ordered Sn0.5Si1.5GeC (space group Pm, monoclinic)
functional: BEEF-vdW
density of states within about 0.4 eV of the Fermi level: 0.072 states/eV per atom

Ru1 Zn3 (space group I4/mmm, tetragonal), (100) face, 5.6 Å thick
functional: DFT (LDA)
remark: doubtful: it includes the strain energy of another functional's geometry
surface energy: 2.4 J/m²

Hf3 N8 Sc4 Ta1 (space group R-3m, rhombohedral), sulfur replacing nitrogen (next to 3 Hf and 3 Sc), 1-in-16 replacement
functional: DFT-r2SCAN
density of states within about 0.4 eV of the Fermi level: 0.261 states/eV per atom

Ge1 Sc2 Se4 (space group R3m, rhombohedral), neutral germanium on the selenium site (site 2 of 4), 28-site supercell
functional: DFT-HSE06
calculated widest gap near the Fermi level: 0.226 eV
calculated gap between filled and empty levels: 0.000 eV

Zr2CoGe2 (space group C2/m), (010) surface, 5.9 Å film
functional: DFT-HSE06
remark: doubtful: it includes the strain energy of another functional's geometry
surface energy: 2.3 J/m²

Sb4SSeTe4 (space group Cm), sheet, 2 layers
functional: rev-vdW-DF2
hole mass (harmonic mean over directions): 0.366 m_e

C2 S1 Sb1 Zr4 (space group P-6m2, hexagonal)
functional: vdW-DF2
density of states within about 0.2 eV of the Fermi level: 0.390 states/eV per atom

As4 Ba3 Mg2 (space group C2/m, monoclinic), (010) face, 4.5 Å thick
functional: HSEsol
calculated band gap: 1.0 eV